Computed values

Calculations on Si(OEt)4 adsorbed on chlorinated monoclinic HfO2(-111), with 2.3 terminal Cl and 6.9 bridging Cl per nm² (molecularly adsorbed at 0.76 per nm²) with r²SCAN+rVV10 yield a min. nonbonded d(O···Cl), O in adsorbate, Cl in surface of 3.10 angstrom. Calculations on CO adsorbed on Si(100)-(2×1), with one Cl on each dimer atom (coverage 0.85 per nm², intact) with r²SCAN+rVV10 yield a min. nonbonded d(O···Cl), O in adsorbate, Cl in surface of 3.41 angstrom and a largest change in C-O bond length on adsorption of 0.000 angstrom.